Simulation summary

Formula & System & Method & Remark & Result \\
\hline
*Si(CH3)2(OC(CH3)(CHC(CH3)(O))) → *acac + *Si(CH3)2 step on cobalt (0001) & acac: acetylacetonate & rev-vdW-DF2 & - & O-Si separation at the saddle point for the dissociating bond 2.63 angstrom; imaginary frequency of the transition state (magnitude, rigid slab) 84 cm⁻¹; net charge on the adsorbate at the saddle point (Bader partitioning) -0.82 e; zero-point energy correction to the forward activation energy -0.08 eV \\
gaseous tBuI & name: tert-butyl iodide & ωB97X-D3(BJ) & - & distance between bonded carbon and hydrogen atoms 1.100 angstrom; r(C–C) 1.526 angstrom; distance between bonded carbon and iodine atoms 2.165 angstrom \\
one Cl atom replacing one O atom in amorphous In-Ga-Zn oxide (In:Ga:Zn atomic ratio 2:3:1) & mean over sites & HSE06 (relaxed in HSE06) & a learned potential made the glass; not checked against measurements; some of its traps are shallow in r2SCAN, and may ionise in a larger cell & (+/-) thermodynamic transition level below the conduction band edge -0.46 eV \\
amorphous In2O3 (a-In2O3) & O atom (bonded to 4 In; to 3 In without the defect; 3.94 Å from the defect) at interstitial H (charge -1; as H on metal; nearest metals In at 1.8 Å, In at 1.9 Å, In at 3.2 Å, In at 3.3 Å and In at 3.4 Å) & r2SCAN & such values missed their lab check; a learned potential made the glass; usually not the lowest form at this charge; includes a lasting rearrangement of the glass & ¹⁷O C_Q 2.00 MHz; electric-field-gradient (EFG) asymmetry η 0.53 \\